- BeCu₃Mg₂ (space group No. 194), (213̄0) surface plane: PBEsol surface energy 1.6 J/m2
- Mg₃Nd₆O₂N₂Se₆F₂ (space group No. 2): r2SCAN density 5.88 g/cm³, energy above competing phases 46 meV/atom
- Be₃HgTe₄ (space group No. 121): r2SCAN+rVV10 density 6.12 g/cm³, energy above competing phases 31 meV/atom, cohesive energy 3.16 eV/atom
- SnGaScCaBaO₃ (space group No. 129): r2SCAN density 5.24 g/cm³, energy above competing phases 103 meV/atom, cohesive energy 5.27 eV/atom, states at Fermi level 0.07 per eV per atom
- Sc₂MgO₄ (space group No. 227): r2SCAN+rVV10 formation energy -3.6 eV/atom
- TiBa₂O₄ (space group No. 42): r2SCAN shear modulus 47 GPa, Young's modulus 122 GPa
- MgF2 (space group P-3m1): HSE06 net magnetic moment 0.0 μB/atom
- IrNiNa₂O₆ (space group No. 146): r2SCAN+U largest atomic moment 1.05 μB, magnetisation 0.00 T, lead of parallel spins over the best other order -10 meV per magnetic atom
- HgAgBa₄GeSb (space group No. 123), (201) surface plane: r2SCAN surface energy 0.5 J/m2
- Al₂Ru₃Hf (space group No. 164), (112̄0) surface plane: r2SCAN adsorption energy of whole N2 in r2SCAN -1.28 eV
- SrBe2N2 (space group I4/mcm): evGW0 from r2SCAN least direct gap by evGW0 3.90 eV
- La2Hf3Te2 (space group I4/mmm): r2SCAN shear modulus 37 GPa, Young's modulus 96 GPa
- SnHPO₃ (space group No. 64): an optimally tuned hybrid (PBE-based, with a spin-orbit correction) calculated excess of the least direct gap over the band gap, by the optimally tuned hybrid 0.18 eV
- BeTe (space group No. 186): r2SCAN density 5.01 g/cm³, energy above competing phases -463 meV/atom, cohesive energy 3.50 eV/atom; vs measured: BeTe (F-43m): cohesive energy 661 kJ/mol (heats of formation); BeTe (zincblende, F-43m): density 5.09 g/cm³ (calculated density)
- NiSeS (space group No. 74): r2SCAN shear modulus 25 GPa, Young's modulus 66 GPa
- Sm₄(HO₂)(SeO₃)₄(OH)₃·4H₂O (space group No. 1): derived from HSE06, and from the study of self-trapping (r2SCAN+rVV10, with the carrier's self-interaction removed), with any spin-orbit correction (remark: 4f levels left out) calculated band gap, with any spin-orbit shift, less the depth of the self-trapped hole's level 2.70 eV
- CaAs₂O₆ (space group No. 193): r2SCAN net magnetic moment 0.0 μB/atom
- Fe2Co3Si (space group P-3m1): r2SCAN volume 11 Å³/atom
- VCoB3 (space group Cmcm), (170) surface, no spin: r2SCAN surface energy 2.9 J/m2
- beta-AgI (space group No. 186): r2SCAN+rVV10 density 5.63 g/cm³, energy above competing phases 22 meV/atom, cohesive energy 2.56 eV/atom; vs measured: density 5.7 g/cm³ (iodyrite, calculated from X-ray cell); AgI (phase not stated): cohesive energy 2.3 eV per atom
- Ag2HgSiO4 (space group I-4), (121) surface: r2SCAN surface energy 0.6 J/m2
- Hf₂FeN₄ (space group No. 63): r2SCAN net magnetic moment 0.0 μB/atom
- W₂TaC (space group No. 129): r2SCAN shear modulus 162 GPa, Young's modulus 415 GPa
- Na2O (space group Fm-3m): HSE06 calculated band gap 3.5 eV